Simulation summary

ZrPt₂Cu in Pmmn, #59 was studied in DFT-r2SCAN, where its states at the Fermi level equals 0.35 per eV per atom.
NaNiF₄ in P2₁/c, #14 was studied in r2SCAN+U, where its magnetisation equals 0.16 T.
GdNpO₅ in C2/c, #15 was studied in DFT-r2SCAN, where its largest spin moment within a sphere equals 6.86 μB.
Within DFT-r2SCAN, Y₂Pt₄Ga₃Si in P4̄m2, #115 is found to have an absorption of a small sphere in water (400 to 700 nm) of 22 μm²/μm³ and an absorption of a small sphere in water (700 to 1350 nm) of 5.2 μm²/μm³.